Relaxed structures from a DFT study of these cases:
- H2O adsorbed on a full inhibitor layer of (dimethylamino)trimethylsilane (bound by SiMe3(NMe2) + H* → SiC3H9* + C2H7N; 2.5 per nm²) on a disordered RuO2 layer on Ru(0001), with 3.8 OH per nm² (a model of ruthenium's native oxide)
- the reaction C3H9OSi* + H2O → C3H10OSi + OH* at a full inhibitor layer of (dimethylamino)trimethylsilane (bound by SiMe3(NMe2) + H* → SiC3H9* + C2H7N; 2.5 per nm²) on a disordered RuO2 layer on Ru(0001), with 3.8 OH per nm² (a model of ruthenium's native oxide)
- the reaction C3H9Si* + H2O → C3H10OSi + H* at a full inhibitor layer of (dimethylamino)trimethylsilane (bound by SiMe3(NMe2) + H* → SiC3H9* + C2H7N; 2.5 per nm²) on a disordered RuO2 layer on Ru(0001), with 3.8 OH per nm² (a model of ruthenium's native oxide)

They can include metastable forms and reference structures, such as a clean host or a free molecule. Learned potentials proposed many of the starting structures, and made any amorphous part.

A slab (C12H40O36Ru91Si4, net moment 4 μB), relaxed in r2SCAN+rVV10 with the first 25 atoms held:
183
Lattice="13.485 0 0 -6.7425 11.6784 0 0 0 27.5" pbc="T T F"
Ru 1.348 0.779 6
Ru 4.045 0.779 6
Ru 6.742 0.779 6
Ru 9.439 0.779 6
Ru 12.136 0.779 6
Ru 0 3.114 6
Ru 2.697 3.114 6
Ru 5.394 3.114 6
Ru 8.091 3.114 6
Ru 10.788 3.114 6
Ru -1.349 5.45 6
Ru 1.348 5.45 6
Ru 4.045 5.45 6
Ru 6.742 5.45 6
Ru 9.439 5.45 6
Ru -2.697 7.786 6
Ru 0 7.786 6
Ru 2.697 7.786 6
Ru 5.394 7.786 6
Ru 8.091 7.786 6
Ru -4.046 10.121 6
Ru -1.349 10.121 6
Ru 1.348 10.121 6
Ru 4.045 10.121 6
Ru 6.742 10.121 6
Ru 5.382 1.563 8.032
Ru 1.339 3.896 8.028
Ru 4.034 3.902 8.046
Ru 9.43 3.879 8.016
Ru -2.679 6.226 8.021
Ru -0.016 6.242 8.028
Ru 8.071 6.237 8.05
Ru -4.042 8.545 8.034
Ru -1.346 8.566 8.042
Ru 1.356 8.573 8.035
Ru 6.744 8.561 8.021
Ru -5.378 10.919 8.04
Ru -2.704 10.892 8.037
Ru 0.01 1.535 8.071
Ru 8.097 1.548 8.065
Ru 10.78 1.546 8.077
Ru 2.664 1.563 8.08
Ru -1.358 3.895 8.056
Ru 6.741 3.882 8.062
Ru 2.731 6.235 8.051
Ru 5.409 6.209 8.074
Ru 4.072 8.589 8.064
Ru 0.004 10.893 8.057
Ru 2.715 10.89 8.107
Ru 5.395 10.913 8.067
Ru 9.435 5.423 10.028
Ru 1.347 5.522 10.026
Ru 6.678 0.754 10.106
Ru 4.035 0.875 10.112
Ru 5.378 3.093 10.113
Ru 8.091 3.058 10.116
Ru 10.742 3.1 10.059
Ru -0.029 3.188 10.075
Ru 2.606 3.172 10.146
Ru 6.77 5.366 10.145
Ru -2.688 7.741 10.08
Ru 5.429 7.701 10.141
Ru -0.006 7.799 10.101
Ru 2.772 7.781 10.097
Ru 8.167 7.781 10.112
Ru -3.998 10.067 10.098
Ru -1.305 10.12 10.138
Ru 6.821 10.261 10.075
Ru 12.154 0.817 10.173
Ru 9.428 0.856 10.198
Ru -1.3 5.44 10.165
Ru 4.101 5.454 10.162
Ru 1.245 10.024 10.164
Ru 1.302 0.83 10.267
Ru 4.245 10.056 10.26
O 2.625 10.773 11.376
O -0.581 4.255 11.758
O -2.707 9.887 11.785
O 8.851 2.169 11.939
O 9.487 5.098 11.939
O 6.563 0.579 12.03
O 3.997 1.313 11.99
O 1.2 6.058 12.002
O 2.249 3.473 12.124
O 5.693 7.402 12.056
O 8.476 7.675 12.104
O 2.988 7.899 12.051
O 11.911 1.096 12.195
O 5.107 9.973 12.217
O 1.313 1.022 12.309
O 6.862 4.854 12.271
Ru 6.857 8.922 12.257
Ru -3.897 11.498 12.344
Ru 4.119 3.258 12.387
Ru 6.555 11.373 12.406
Ru 6.834 2.463 12.495
O 4.159 5.282 12.463
Ru -0.252 7.501 12.621
Ru -2.987 8.049 12.615
Ru -2.161 5.498 12.683
Ru 1.727 9.383 12.702
Ru -0.795 10.432 12.747
O -5.364 10.254 12.943
Ru 0.827 4.542 13.17
Ru 8.255 5.898 13.221
O 10.988 3.673 13.271
Ru 2.646 6.437 13.274
H 4.13 9.881 13.334
Ru 5.803 6.034 13.488
O 5.35 2.789 13.602
O -1.4 8.696 13.551
O -0.565 5.842 13.748
Ru 12.015 2.069 13.833
Ru 9.307 2.796 13.753
O -3.387 6.542 13.795
O 1.28 7.834 13.81
O 0.734 10.565 13.797
O -2.381 11.225 13.836
O 0.071 2.995 14.015
O 3.381 9.723 14.009
H 7.756 0.752 14.117
O 7.663 1.723 14.234
O 8.429 4.305 14.263
O 7.15 7.127 14.285
O 12.668 0.227 14.425
O 4.271 7.046 14.448
H 3.626 8.854 14.388
O 2.098 5.036 14.721
O 10.513 1.996 14.938
O 5.855 4.901 15.046
H 1.974 0.622 15.219
H 4.22 6.638 15.326
H -3.926 8.971 15.283
Si -2.604 11.096 15.49
H 3.304 1.714 15.613
H 6.55 9.12 15.603
C 2.87 0.735 15.838
H -2.306 8.685 15.918
H 6.157 0.743 15.991
C -3.156 9.37 15.951
H -5.57 10.167 15.96
Si 5.792 11.437 16.032
H 3.285 11.553 16.145
H -0.581 4.086 16.167
H -0.852 5.833 16.183
H 1.239 7.759 16.229
C 6.885 9.952 16.232
H -0.256 10.69 16.158
Si 1.584 5.319 16.309
C -0.997 11.472 16.338
H 8.995 5.076 16.437
H 8.35 6.723 16.408
H 3.857 9.922 16.5
H 0.401 1.786 16.582
C -0.235 5.03 16.588
Si 6.474 5.063 16.579
C 4.078 10.983 16.627
H 2.919 7.471 16.677
H 7.161 2.728 16.818
C 8.211 5.725 16.825
C 1.902 7.099 16.794
H 2.555 0.733 16.884
H 3.565 3.984 16.985
H -3.571 9.346 16.963
C -0.411 1.232 17.052
H 5.488 7.288 17.09
H 12.234 1.916 17.2
H 5.441 2.864 17.167
H 2.063 3.124 17.304
C 6.408 3.35 17.31
C 2.543 4.103 17.345
H 6.871 9.601 17.268
H -1.154 11.548 17.418
C 5.412 6.289 17.533
H 4.36 6.016 17.607
H -0.395 4.983 17.67
H 4.043 11.202 17.7
H 8.347 5.8 17.91
H 1.653 7.201 17.855
H -0.076 0.91 18.043
H 6.628 3.369 18.38
H 2.581 4.411 18.393
H 5.794 6.373 18.554

A slab (C12H40O36Ru91Si4, net moment 2.7 μB), relaxed in r2SCAN+rVV10 with the first 25 atoms held:
183
Lattice="13.485 0 0 -6.7425 11.6784 0 0 0 27.5" pbc="T T F"
Ru 1.348 0.779 6
Ru 4.045 0.779 6
Ru 6.742 0.779 6
Ru 9.439 0.779 6
Ru 12.136 0.779 6
Ru 0 3.114 6
Ru 2.697 3.114 6
Ru 5.394 3.114 6
Ru 8.091 3.114 6
Ru 10.788 3.114 6
Ru -1.349 5.45 6
Ru 1.348 5.45 6
Ru 4.045 5.45 6
Ru 6.742 5.45 6
Ru 9.439 5.45 6
Ru -2.697 7.786 6
Ru 0 7.786 6
Ru 2.697 7.786 6
Ru 5.394 7.786 6
Ru 8.091 7.786 6
Ru -4.046 10.121 6
Ru -1.349 10.121 6
Ru 1.348 10.121 6
Ru 4.045 10.121 6
Ru 6.742 10.121 6
Ru 5.382 1.563 8.032
Ru 1.339 3.897 8.029
Ru 4.032 3.902 8.045
Ru 9.431 3.88 8.015
Ru -2.678 6.226 8.02
Ru -0.015 6.242 8.03
Ru 8.071 6.237 8.05
Ru -4.042 8.545 8.034
Ru -1.347 8.567 8.042
Ru 1.356 8.571 8.035
Ru 6.743 8.561 8.021
Ru -5.378 10.919 8.042
Ru -2.704 10.892 8.037
Ru 0.01 1.536 8.07
Ru 8.097 1.548 8.062
Ru 10.781 1.547 8.076
Ru 2.663 1.564 8.081
Ru -1.358 3.896 8.057
Ru 6.741 3.882 8.061
Ru 2.73 6.236 8.053
Ru 5.409 6.208 8.076
Ru 4.073 8.588 8.066
Ru 0.003 10.894 8.055
Ru 2.716 10.89 8.108
Ru 5.396 10.913 8.068
Ru 9.437 5.424 10.026
Ru 1.349 5.525 10.031
Ru 6.679 0.756 10.105
Ru 4.034 0.875 10.11
Ru 5.377 3.093 10.111
Ru 8.092 3.059 10.109
Ru 10.742 3.099 10.059
Ru -0.029 3.187 10.077
Ru 2.605 3.172 10.147
Ru 6.772 5.362 10.145
Ru -2.687 7.741 10.081
Ru 5.428 7.698 10.144
Ru -0.006 7.801 10.102
Ru 2.774 7.785 10.1
Ru 8.169 7.78 10.113
Ru -3.998 10.067 10.099
Ru -1.306 10.124 10.138
Ru 6.822 10.259 10.078
Ru 12.155 0.815 10.175
Ru 9.428 0.859 10.193
Ru -1.298 5.443 10.167
Ru 4.102 5.455 10.163
Ru 1.244 10.025 10.159
Ru 1.301 0.831 10.26
Ru 4.246 10.052 10.261
O 2.623 10.783 11.364
O -0.572 4.265 11.759
O -2.707 9.887 11.788
O 8.849 2.177 11.933
O 9.502 5.101 11.935
O 6.562 0.592 12.028
O 3.99 1.315 11.987
O 1.209 6.078 12.009
O 2.245 3.479 12.126
O 5.708 7.379 12.057
O 8.48 7.664 12.104
O 3 7.935 12.058
O 11.91 1.084 12.202
O 5.109 9.947 12.232
O 1.304 1.015 12.302
O 6.881 4.82 12.279
Ru 6.86 8.908 12.259
Ru -3.902 11.499 12.341
Ru 4.114 3.263 12.381
Ru 6.552 11.357 12.408
Ru 6.83 2.485 12.482
O 4.163 5.286 12.459
Ru -0.244 7.516 12.624
Ru -2.985 8.048 12.617
Ru -2.15 5.498 12.69
Ru 1.725 9.403 12.698
Ru -0.804 10.437 12.744
O -5.361 10.246 12.942
Ru 0.837 4.554 13.17
Ru 8.267 5.887 13.221
O 10.991 3.666 13.264
Ru 2.668 6.464 13.277
H 4.149 9.888 13.343
Ru 5.818 6.013 13.494
O 5.342 2.788 13.595
O -1.401 8.703 13.555
Ru 9.304 2.797 13.745
Ru 12.024 2.07 13.83
O -0.555 5.855 13.751
O -3.379 6.542 13.799
O 1.291 7.855 13.808
O 0.73 10.59 13.795
O -2.377 11.232 13.836
O 0.075 3.006 14.014
O 3.346 9.854 13.983
H 7.712 0.771 14.104
O 7.649 1.743 14.229
O 8.458 4.311 14.281
O 7.16 7.11 14.291
O 12.662 0.218 14.438
O 4.306 7.016 14.415
H 3.255 10.728 14.385
O 2.103 5.064 14.716
O 10.512 1.976 14.923
O 5.892 4.868 15.037
H 1.995 0.647 15.214
H 4.244 6.687 15.323
H -3.888 8.97 15.308
Si -2.587 11.112 15.491
H 3.328 1.731 15.62
H 6.601 9.137 15.605
C 2.888 0.753 15.839
H -2.263 8.712 15.939
H 6.167 0.775 15.986
C -3.121 9.385 15.971
H -5.516 10.184 15.955
Si 5.847 11.444 16.049
H -0.549 4.083 16.19
H -0.853 5.824 16.18
C 6.944 9.963 16.237
H -0.236 10.723 16.155
Si 1.593 5.357 16.303
H 1.132 7.768 16.287
C -0.98 11.501 16.335
H 8.404 6.667 16.372
H 3.848 9.955 16.373
H 3.358 11.669 16.397
H 8.994 5.006 16.515
H 2.86 7.571 16.502
H 0.421 1.814 16.584
C -0.22 5.039 16.595
Si 6.475 5.069 16.58
C 4.145 10.961 16.669
C 8.221 5.7 16.842
C 1.891 7.145 16.764
H 2.568 0.75 16.884
H 7.128 2.735 16.878
H 3.587 4.036 16.965
H 5.538 7.327 17.017
H -3.531 9.365 16.985
C -0.376 1.247 17.064
H 12.259 1.917 17.217
H 5.409 2.894 17.221
H 2.094 3.172 17.311
C 2.571 4.154 17.339
H 6.944 9.605 17.271
C 6.379 3.374 17.353
H -1.137 11.578 17.415
H 4.351 6.101 17.51
C 5.413 6.339 17.472
H -0.374 5.006 17.679
H 1.778 7.244 17.849
H 4.204 10.974 17.764
H 8.329 5.835 17.924
H -0.024 0.934 18.052
H 6.599 3.418 18.423
H 2.622 4.468 18.384
H 5.756 6.427 18.507

A slab (C12H38O35Ru91Si4, net moment 2.5 μB), relaxed in r2SCAN+rVV10 with the first 25 atoms held:
180
Lattice="13.485 0 0 -6.7425 11.6784 0 0 0 27.5" pbc="T T F"
Ru 1.348 0.779 6
Ru 4.045 0.779 6
Ru 6.742 0.779 6
Ru 9.439 0.779 6
Ru 12.136 0.779 6
Ru 0 3.114 6
Ru 2.697 3.114 6
Ru 5.394 3.114 6
Ru 8.091 3.114 6
Ru 10.788 3.114 6
Ru -1.349 5.45 6
Ru 1.348 5.45 6
Ru 4.045 5.45 6
Ru 6.742 5.45 6
Ru 9.439 5.45 6
Ru -2.697 7.786 6
Ru 0 7.786 6
Ru 2.697 7.786 6
Ru 5.394 7.786 6
Ru 8.091 7.786 6
Ru -4.046 10.121 6
Ru -1.349 10.121 6
Ru 1.348 10.121 6
Ru 4.045 10.121 6
Ru 6.742 10.121 6
Ru 5.385 1.562 8.033
Ru 1.339 3.899 8.027
Ru 4.034 3.903 8.046
Ru 9.431 3.878 8.014
Ru -2.678 6.226 8.02
Ru -0.014 6.244 8.03
Ru -4.043 8.543 8.035
Ru -1.346 8.569 8.047
Ru 1.357 8.568 8.037
Ru 6.743 8.561 8.019
Ru -5.376 10.917 8.04
Ru -2.701 10.89 8.039
Ru 0.005 1.537 8.063
Ru 8.096 1.546 8.066
Ru 10.782 1.545 8.074
Ru 2.667 1.567 8.076
Ru -1.359 3.893 8.055
Ru 6.741 3.881 8.061
Ru 2.732 6.237 8.055
Ru 5.409 6.208 8.076
Ru 8.071 6.237 8.05
Ru 4.073 8.588 8.07
Ru 0.002 10.894 8.059
Ru 2.714 10.888 8.103
Ru 5.394 10.912 8.07
Ru 9.437 5.42 10.023
Ru 1.351 5.526 10.031
Ru 6.678 0.754 10.114
Ru 4.033 0.874 10.107
Ru 5.374 3.092 10.112
Ru 8.096 3.058 10.111
Ru 10.744 3.095 10.057
Ru -0.028 3.185 10.072
Ru 2.608 3.174 10.145
Ru 6.772 5.359 10.146
Ru -2.687 7.737 10.085
Ru -0.009 7.798 10.106
Ru 2.773 7.79 10.107
Ru 8.166 7.78 10.117
Ru -3.998 10.064 10.099
Ru -1.301 10.123 10.149
Ru 6.825 10.258 10.072
Ru 1.306 0.833 10.214
Ru 12.162 0.81 10.181
Ru 9.43 0.852 10.196
Ru -1.297 5.438 10.158
Ru 4.101 5.453 10.164
Ru 5.425 7.691 10.152
Ru 1.252 10.028 10.154
Ru 4.258 10.048 10.282
O 2.616 10.775 11.386
O -0.556 4.264 11.752
O -2.715 9.89 11.786
O 8.845 2.164 11.93
O 9.498 5.094 11.93
O 6.551 0.577 12.04
O 3.985 1.303 11.986
O 1.214 6.086 12.008
O 2.247 3.468 12.125
O 5.688 7.367 12.064
O 8.458 7.659 12.111
O 2.997 7.957 12.082
O 11.872 1.074 12.206
Ru 6.819 8.913 12.243
O 5.074 9.933 12.219
O 1.281 0.992 12.259
O 6.875 4.815 12.275
Ru -3.923 11.494 12.334
Ru 4.115 3.249 12.387
Ru 6.506 11.339 12.402
Ru 6.829 2.466 12.488
O 4.157 5.278 12.466
Ru -0.244 7.504 12.637
Ru -2.997 8.051 12.618
Ru -2.153 5.499 12.674
Ru 1.71 9.403 12.684
Ru -0.812 10.45 12.787
O -5.402 10.244 12.919
O 11.003 3.657 13.229
Ru 0.848 4.555 13.163
Ru 8.262 5.875 13.22
Ru 2.67 6.469 13.283
Ru 5.812 6 13.498
O 5.342 2.768 13.599
O -1.412 8.697 13.56
Ru 9.317 2.787 13.731
O -0.555 5.849 13.739
Ru 12.054 2.084 13.81
O -3.38 6.531 13.789
O 1.299 7.849 13.816
O 0.745 10.575 13.807
O -2.462 11.215 13.839
O 0.101 3.015 14.019
H 7.743 0.76 14.115
O 7.664 1.731 14.23
O 8.454 4.292 14.273
O 7.169 7.069 14.308
O 12.811 0.27 14.419
O 4.304 7.014 14.435
H 3.241 11.142 14.351
H 3.892 9.481 14.453
O 2.112 5.055 14.712
O 10.535 1.994 14.899
O 5.863 4.841 15.03
C 3.7 10.403 15.013
H -4.286 9.035 15.151
H 1.746 0.503 15.27
H 4.232 6.651 15.33
H 6.66 8.956 15.358
Si -2.801 11.018 15.469
H 3.071 1.638 15.559
Si 5.336 11.075 15.647
H -2.684 8.552 15.737
C 2.674 0.656 15.83
C -3.466 9.309 15.823
H 2.994 10.186 15.818
H 6.005 0.55 16.074
C 6.47 9.694 16.139
H -0.601 4.082 16.176
H -0.856 5.833 16.151
H -0.496 10.478 16.159
Si 1.582 5.287 16.303
H 1.307 7.725 16.266
H 8.982 5.036 16.45
C -1.201 11.286 16.373
H 8.279 6.658 16.477
H 7.429 10.094 16.471
H 7.125 2.58 16.642
Si 6.461 4.935 16.577
C -0.245 5.035 16.572
H 2.971 7.392 16.732
C 1.944 7.043 16.834
H -3.866 9.256 16.84
H 2.422 0.676 16.894
H 3.481 3.806 16.943
C 8.174 5.641 16.859
H 6.026 9.163 16.987
C 11.9 0.503 17.14
H 11.104 1.24 17.054
H 5.437 2.73 17.12
H 1.917 3.04 17.204
C 6.423 3.187 17.218
H 5.397 7.09 17.183
H 12.841 1.032 17.32
C 2.465 3.98 17.297
H -1.364 11.316 17.454
H 4.318 5.759 17.644
C 5.358 6.073 17.585
H -0.403 5.016 17.656
H 8.304 5.683 17.947
H 1.68 7.137 17.892
H 4.958 11.563 18.02
H 6.716 3.148 18.271
H 2.508 4.239 18.358
H 5.74 6.129 18.608

A slab (C9H30O35Ru91Si3, net moment 2.3 μB), relaxed in r2SCAN+rVV10 with the first 25 atoms held:
168
Lattice="13.485 0 0 -6.7425 11.6784 0 0 0 27.5" pbc="T T F"
Ru 1.348 0.779 6
Ru 4.045 0.779 6
Ru 6.742 0.779 6
Ru 9.439 0.779 6
Ru 12.136 0.779 6
Ru 0 3.114 6
Ru 2.697 3.114 6
Ru 5.394 3.114 6
Ru 8.091 3.114 6
Ru 10.788 3.114 6
Ru -1.349 5.45 6
Ru 1.348 5.45 6
Ru 4.045 5.45 6
Ru 6.742 5.45 6
Ru 9.439 5.45 6
Ru -2.697 7.786 6
Ru 0 7.786 6
Ru 2.697 7.786 6
Ru 5.394 7.786 6
Ru 8.091 7.786 6
Ru -4.046 10.121 6
Ru -1.349 10.121 6
Ru 1.348 10.121 6
Ru 4.045 10.121 6
Ru 6.742 10.121 6
Ru 5.387 1.563 8.031
Ru 1.34 3.899 8.028
Ru 4.034 3.902 8.046
Ru 9.43 3.878 8.015
Ru -2.678 6.226 8.022
Ru -0.015 6.244 8.033
Ru -4.043 8.542 8.034
Ru -1.344 8.57 8.049
Ru 1.356 8.568 8.035
Ru 6.741 8.558 8.017
Ru -5.373 10.917 8.037
Ru -2.7 10.888 8.038
Ru 0.005 1.536 8.066
Ru 8.097 1.548 8.069
Ru 10.781 1.545 8.073
Ru 2.666 1.566 8.076
Ru -1.359 3.894 8.056
Ru 6.743 3.88 8.063
Ru 2.731 6.237 8.056
Ru 5.409 6.207 8.076
Ru 8.072 6.237 8.051
Ru 4.072 8.588 8.07
Ru 0.001 10.895 8.055
Ru 2.715 10.89 8.102
Ru 5.394 10.912 8.067
Ru 9.437 5.421 10.027
Ru 1.348 5.525 10.032
Ru 6.68 0.754 10.115
Ru 4.036 0.875 10.102
Ru 5.375 3.093 10.112
Ru 8.098 3.06 10.119
Ru 10.743 3.095 10.057
Ru -0.028 3.187 10.075
Ru 2.608 3.174 10.145
Ru 6.772 5.361 10.147
Ru -2.686 7.739 10.086
Ru 5.424 7.692 10.149
Ru -0.01 7.799 10.109
Ru 2.773 7.789 10.108
Ru 8.163 7.783 10.118
Ru 1.254 10.032 10.142
Ru -3.997 10.062 10.095
Ru 6.827 10.251 10.061
Ru 1.303 0.834 10.222
Ru 12.163 0.81 10.184
Ru 9.43 0.853 10.2
Ru -1.298 5.438 10.163
Ru 4.101 5.452 10.164
Ru -1.298 10.122 10.153
Ru 4.254 10.048 10.279
O 2.616 10.773 11.38
O -0.568 4.261 11.76
O -2.691 9.903 11.783
O 8.854 2.182 11.949
O 9.499 5.108 11.938
O 6.559 0.57 12.046
O 3.99 1.305 11.979
O 1.203 6.082 12.009
O 2.252 3.471 12.123
O 5.681 7.376 12.062
O 8.455 7.669 12.113
O 2.996 7.939 12.083
O 11.877 1.082 12.209
Ru 6.811 8.92 12.248
O 5.071 9.949 12.224
O 1.289 1.01 12.257
O 6.877 4.828 12.277
Ru -3.919 11.495 12.314
Ru 4.121 3.249 12.386
Ru 6.513 11.348 12.371
Ru 6.837 2.456 12.493
O 4.16 5.274 12.463
Ru -0.257 7.497 12.648
Ru -2.995 8.066 12.62
Ru -2.159 5.504 12.691
Ru 1.706 9.38 12.653
Ru -0.788 10.452 12.807
O -5.402 10.254 12.902
Ru 0.851 4.554 13.166
Ru 8.259 5.89 13.224
O 10.997 3.676 13.275
Ru 2.66 6.452 13.287
Ru 5.811 6.011 13.497
O 5.348 2.763 13.597
O -1.416 8.702 13.578
Ru 12.05 2.089 13.813
Ru 9.322 2.791 13.768
O -0.552 5.845 13.757
O -3.385 6.554 13.796
O 1.298 7.845 13.806
O 0.791 10.561 13.803
O -2.467 11.23 13.829
O 0.122 2.995 14.014
H 7.767 0.76 14.132
O 7.67 1.73 14.244
O 8.458 4.304 14.277
O 7.155 7.092 14.308
O 12.869 0.274 14.383
O 4.29 7.023 14.415
O 2.114 5.022 14.719
H 0.207 0.405 14.873
H 2.107 1.202 14.89
O 10.561 1.97 14.916
O 5.887 4.842 15.02
H 4.238 6.739 15.338
H -4.695 9.568 15.254
Si -2.85 11.228 15.454
C 2.845 1.079 15.692
H 3.471 1.975 15.667
H -3.183 8.791 15.744
C -3.803 9.682 15.878
H -0.916 5.212 15.992
H 6.062 0.531 16.077
H 0.841 7.632 16.242
H -0.632 10.444 16.203
Si 1.571 5.278 16.305
H 8.487 6.514 16.324
H 2.582 7.605 16.444
C -1.248 11.328 16.387
H -0.278 3.626 16.473
H 2.31 1.062 16.646
C -0.175 4.703 16.609
H 8.961 4.831 16.601
Si 6.457 5.044 16.568
C 1.659 7.095 16.726
H 7.045 2.704 16.889
C 8.226 5.596 16.851
H -4.134 9.697 16.921
H 3.678 4.15 16.98
H 5.7 7.365 16.956
H 5.326 2.891 17.216
C 6.301 3.358 17.353
C 2.678 4.249 17.398
H 4.365 6.265 17.367
C 5.447 6.397 17.401
H 2.264 3.246 17.506
H -1.423 11.401 17.463
H -0.4 4.924 17.658
H 1.544 7.204 17.809
H 8.308 5.798 17.925
H 6.512 3.403 18.424
H 2.768 4.683 18.397
H 5.719 6.456 18.459

A slab (C9H30O35Ru91Si3, net moment 2.3 μB), relaxed in r2SCAN+rVV10 with the first 25 atoms held:
168
Lattice="13.485 0 0 -6.7425 11.6784 0 0 0 27.5" pbc="T T F"
Ru 1.348 0.779 6
Ru 4.045 0.779 6
Ru 6.742 0.779 6
Ru 9.44 0.779 6
Ru 12.136 0.779 6
Ru 0 3.114 6
Ru 2.697 3.114 6
Ru 5.394 3.114 6
Ru 8.091 3.114 6
Ru 10.788 3.114 6
Ru -1.348 5.45 6
Ru 1.348 5.45 6
Ru 4.045 5.45 6
Ru 6.742 5.45 6
Ru 9.44 5.45 6
Ru -2.697 7.786 6
Ru 0 7.786 6
Ru 2.697 7.786 6
Ru 5.394 7.786 6
Ru 8.091 7.786 6
Ru -4.045 10.121 6
Ru -1.348 10.121 6
Ru 1.348 10.121 6
Ru 4.045 10.121 6
Ru 6.742 10.121 6
Ru 5.387 1.562 8.032
Ru 1.339 3.899 8.028
Ru 4.035 3.903 8.046
Ru 9.43 3.879 8.015
Ru -2.679 6.226 8.021
Ru -0.015 6.244 8.033
Ru -4.043 8.543 8.034
Ru -1.344 8.57 8.049
Ru 1.356 8.568 8.035
Ru 6.742 8.559 8.017
Ru -5.376 10.917 8.037
Ru -2.701 10.889 8.039
Ru 0.005 1.538 8.064
Ru 8.097 1.547 8.068
Ru 10.782 1.545 8.072
Ru 2.668 1.567 8.074
Ru -1.359 3.894 8.056
Ru 6.743 3.881 8.063
Ru 2.731 6.237 8.056
Ru 5.409 6.209 8.077
Ru 8.072 6.237 8.051
Ru 4.072 8.588 8.071
Ru -0.001 10.895 8.056
Ru 2.714 10.889 8.102
Ru 5.393 10.912 8.069
Ru 9.439 5.42 10.028
Ru 1.349 5.524 10.032
Ru 6.68 0.754 10.116
Ru 4.036 0.874 10.105
Ru 5.376 3.092 10.113
Ru 8.095 3.058 10.117
Ru 10.742 3.094 10.056
Ru -0.028 3.185 10.074
Ru 2.61 3.173 10.142
Ru 6.773 5.361 10.147
Ru -2.686 7.738 10.084
Ru -0.01 7.798 10.11
Ru 2.773 7.789 10.109
Ru 8.164 7.781 10.118
Ru 1.252 10.033 10.141
Ru -4.001 10.064 10.097
Ru 6.823 10.252 10.065
Ru 1.307 0.831 10.209
Ru 12.165 0.81 10.181
Ru 9.431 0.853 10.2
Ru -1.299 5.439 10.163
Ru 4.102 5.453 10.163
Ru 5.425 7.693 10.153
Ru -1.3 10.122 10.155
Ru 4.253 10.048 10.282
O 2.615 10.771 11.381
O -0.577 4.26 11.758
O -2.703 9.891 11.782
O 8.861 2.181 11.948
O 9.505 5.097 11.939
O 6.559 0.573 12.046
O 3.991 1.302 11.982
O 1.205 6.074 12.01
O 2.252 3.465 12.118
O 5.684 7.373 12.067
O 8.458 7.666 12.113
O 2.996 7.935 12.084
O 1.291 0.999 12.247
O 11.879 1.092 12.204
Ru 6.813 8.919 12.247
O 5.069 9.948 12.234
O 6.879 4.826 12.277
Ru -3.919 11.494 12.325
Ru 4.121 3.246 12.385
Ru 6.511 11.35 12.381
Ru 6.84 2.459 12.493
O 4.162 5.272 12.463
Ru -0.257 7.488 12.647
Ru -2.99 8.055 12.62
Ru 1.701 9.372 12.648
Ru -2.155 5.496 12.695
Ru -0.794 10.452 12.806
O -5.406 10.253 12.902
Ru 0.85 4.543 13.161
Ru 8.264 5.884 13.225
O 11.004 3.677 13.303
Ru 2.664 6.446 13.286
Ru 5.815 6.007 13.499
O 5.35 2.765 13.595
O -1.411 8.698 13.572
Ru 12.05 2.082 13.815
Ru 9.321 2.783 13.769
O -0.548 5.838 13.761
O -3.383 6.545 13.798
O 1.298 7.839 13.805
O 0.789 10.56 13.794
O -2.476 11.219 13.83
O 0.121 2.982 13.992
H 7.76 0.754 14.123
O 7.668 1.724 14.239
O 8.456 4.295 14.281
O 7.159 7.087 14.31
O 12.88 0.273 14.398
O 4.294 7.018 14.423
O 2.124 5.001 14.703
H 5.449 11.407 14.801
O 10.547 1.934 14.914
O 5.891 4.84 15.021
H 1.779 0.76 15.189
H -4.558 9.334 15.206
H 4.239 6.708 15.338
H 3.174 1.821 15.47
Si -2.861 11.133 15.46
H -3 8.662 15.729
C 2.711 0.871 15.753
C -3.687 9.504 15.848
H -0.892 5.13 15.988
H 5.996 0.562 16.067
H -0.587 10.481 16.173
Si 1.596 5.218 16.3
H 8.482 6.528 16.324
H 0.853 7.567 16.265
C -1.254 11.323 16.374
H -0.235 3.55 16.469
H 2.595 7.546 16.466
C -0.145 4.629 16.604
H 8.982 4.852 16.593
Si 6.474 5.028 16.568
C 1.674 7.031 16.744
H 2.441 0.928 16.812
C 8.236 5.604 16.847
H 7.094 2.693 16.859
H 3.713 4.082 16.897
H -4.046 9.494 16.881
H 5.693 7.333 16.988
H 5.374 2.854 17.191
C 6.344 3.331 17.333
C 2.725 4.169 17.345
H 2.314 3.161 17.429
H 4.369 6.213 17.382
C 5.449 6.357 17.421
H -1.42 11.373 17.453
H -0.372 4.847 17.653
H 1.559 7.13 17.828
H 8.316 5.805 17.922
H 6.558 3.366 18.404
H 2.841 4.571 18.354
H 5.72 6.406 18.48
